Calculated properties

crystal & space group & case & functional & average lattice thermal conductivity at room temperature for a grain size of 20 nm (BTE, r2SCAN, atomic mass of one element modified) [W m⁻¹ K⁻¹] \\
\hline
BeAl$_{2}$SiN$_{4}$ & I$\bar{4}$2m & temperature: 300, grain: 20, mass of: Be, mass: 24.3 & Boltzmann equation in r²SCAN, with Be's mass set to 24.3 & 16.78 \\